According to r2SCAN+rVV10, In substituting for Si (next to 2 Ge and 2 Si) in SnGe3Si6 in I-4m2 (1 in 30) (remark: doubtful) has a substitutional energy of 0.70 eV.
At the r2SCAN+D3(BJ) level, a neutral In antisite on the Te site (In_Te) in IInTe in C2/m (36-atom cell, from the pure elements) shows a formation enthalpy of 2.24 eV.
At the HSE06 level, the (001) surface of Zr2MoGe6 in C222 (13.7 Å film) (remark: doubtful: it includes the strain energy of another functional's geometry) shows an E_surf of 1.61 J m-2.
At the HSE06 level, MoPtNi2 in I4/mmm shows an electronic density of states near the Fermi level (within about 0.2 eV) of 0.540 states/eV per atom and a mean magnitude of the group velocity on the Fermi surface of 5.019 10⁵ m/s.
According to r2SCAN, AgPS in Pnma has a mean atomic volume of 20.8 Å^3/atom.
At the PBEsol0 level, a Ca substitutional on Sc (Ca_Sc) (next to 6 Cl) in Cl12NiSc7 in R-3 (1 in 14) (remark: doubtful) shows a calculated maximum bandgap in the neighbourhood of the Fermi energy of 1.846 eV and a calculated E_gap (HOMO-LUMO) of 1.846 eV.
According to HSE06, the (11-20) surface of rosiaite-type manganese(II) antimonate (5.2 Å film) (remark: doubtful: the cell's symmetry or starting geometry may have kept it from a lower structure) has a max. atomic spin moment m_s of 2.740 Bohr magnetons.
Experimentally, SiO2 (phase not stated) has a mean surface energy of 0.287 J/m². At the LDA level, the (001) surface of α-cristobalite silicon dioxide (5.3 Å film) (remark: doubtful: it includes the strain energy of another functional's geometry) shows an E_surf of 2.16 J m-2.
At the PBEsol level, a N substitutional on O (N_O) in HfMg2O4 in Fd-3m (12.5% N) shows a cell spin magnetic moment of 1 Bohr magnetons and a max. atomic spin moment m_s of 0.505 Bohr magnetons.
According to rev-vdW-DF2, the neutral Ge vacancy (V_Ge) (site 2 of 3) in BaGe6 in P2_1/m (28-atom cell, Ba-rich) (remark: doubtful: it includes the strain energy of another functional's geometry) has a formation enthalpy of -0.12 eV.
At the HSE06 level, a P substitutional on Se (P_Se) in SeSr3Te2 in C2/m (1 in 5) shows a calculated maximum bandgap in the neighbourhood of the Fermi energy of 1.344 eV, a calculated E_gap (HOMO-LUMO) of 0.956 eV, a cell spin magnetic moment of 1 Bohr magnetons and a max. atomic spin moment m_s of 0.316 Bohr magnetons.
According to r2SCAN, the (110) surface of SbScSe in P4/nmm (5.4 Å film) has an E_surf of 0.48 J m-2.
According to r2SCAN, a Ni substitutional on Cu (Ni_Cu) (3-fold site) in Ba3Cu4Sb4 in P-1 (1 in 12) has an electronic density of states near the Fermi level (within about 0.4 eV) of 0.224 states/eV per atom.
According to mTASK, SrCa5Ir2O12 in P1 has a max. atomic spin moment m_s of 1.784 Bohr magnetons.
According to r2SCAN, the neutral Ti vacancy (V_Ti) (12-fold site) in BP2Ti6 in P-62m (27-atom cell) has an average outward displacement of the defect's nearest neighbors of -0.008 Å and a max. displacement of host atoms of 0.053 Å.
At the LDA level, a Mg substitutional on Cd (Mg_Cd) in α-cadmium diphosphide (1 in 8) (remark: doubtful: it includes the strain energy of another functional's geometry) shows a substitutional energy of -0.82 eV.